Computed values

Compound; Case; Functional; Remark; Result
SiH3SiH2SiH2 adsorbed on Si-terminated NiSi2(111) precovered with 15.6 Si per nm²; 1.15 nm² cell; rev-vdW-DF2; "the surface itself rearranges; the layer rearranges into a lower form than its reference"; "nearest-neighbour distance from adsorbate Si to surface Si 2.35 Å; maximum Si–H bond distance in the adsorbate 1.50 Å; adsorbate Si–Si bond length 2.35 Å"
SiHCl2 adsorbed on Si-terminated IrSi(011) (axes b < a < c) precovered with 7.6 Si per nm²; 1.57 nm² cell; rev-vdW-DF2; "a pose with a barely broken bond is lower; an adsorbed state may be short-lived"; "nearest-neighbour distance from adsorbate Si to surface Si 2.35 Å; intra-adsorbate Cl–Si bond length 2.08 Å; intra-adsorbate Si–H bond length 1.49 Å"
SiH3 adsorbed on Ru/Si-terminated CsCl-type RuSi(110) precovered with 8.2 Cl per nm²; 0.97 nm² cell; rev-vdW-DF2; "the surface itself rearranges; the layer has a lower arrangement that the search missed; the search may have missed a lower arrangement of the layer"; "nearest-neighbour distance from adsorbate Si to surface Si 2.30 Å; shortest adsorbate-to-substrate Si–Ru bond distance 2.44 Å; shortest adsorbate-to-substrate H–Ru bond distance 1.69 Å; maximum Si–H bond distance in the adsorbate 1.73 Å"